Calculated properties

DFT-HSE06 run on HfZrO4 (hafnium zirconium oxide) (Pc, #7), yttrium substituting for hafnium, polar orthorhombic phase, Hf and Zr in alternate (001) planes, charge +1, spin 1, about C1 symmetry, nucleus: Zr with 7 O at 2.06 to 2.24 Å, 4.21 Å from the atom with the most spin (remark: a lower, rearranged state exists; the defect's images may have set the spin's place) finished: ⁹¹Zr quadrupole coupling constant CQ = 30.9 MHz, quadrupole asymmetry parameter = 0.20, integrated spin magnetization in the atom's Voronoi volume = -0.022 electrons, site-projected net spin of s character (PAW sphere) = -0.003 electrons, l = 1 component of the spin population in the atom's PAW sphere = -0.001 electrons, d-orbital spin population in the atom's PAW sphere = -0.017 electrons